Computed values

With rev-vdW-DF2, we obtain for SrHg2Ge2 (I4/mmm) a lowest optical phonon at the zone centre (negative if imaginary) of -28.83 cm⁻¹. With WC, we obtain for ZnLaAg2 (R-3m, rhombohedral) a lowest optical phonon at the zone centre (negative if imaginary) of 56.35 cm⁻¹.